DFT results

CoCuAl2 (P4/mmm) (at 8 GPa) was studied in SevenNet-l3i5 (machine-learned potential), where its lowest optical phonon at the zone centre (negative if imaginary) equals 142.4 cm⁻¹.